| Formula | Symmetry | Case | Functional | Remark | Isotropic component of the germanium-73 hyperfine tensor [MHz] | Uniaxial part (A∥ − A_iso)/2 of the Ge-73 hyperfine tensor [MHz] |
|---|---|---|---|---|---|---|
| diamond-cubic Ge | Fd-3m | interstitial Co, at the measured lattice, charge +1, spin 1, about Td symmetry, nucleus: Ge with 4 Ge at 2.45 to 2.49 Å and 1 Co at 2.53 Å, 2.53 Å from the atom with the most spin, mean of 4 alike | PBEsol on HSE06 geometries | the isotropic part lacks core polarization | -1.17 | 0.70 |
| α-quartz GeO2 | P3_121 | yttrium replacing germanium, charge 0, spin 1/2, about C1 symmetry, nucleus: Ge with 4 O at 1.73 to 1.81 Å, 1.81 Å from the atom with the most spin | DD-PBE0 on HSE06 geometries | a lower, rearranged state exists; the isotropic part lacks core polarization | 20.7 | 0.52 |